Compound	Space group	Theory	Density of states within about 0.4 eV of the Fermi level [states/eV per atom]
D022 tantalum trialuminide	I4/mmm, no. 139	LDA	0.188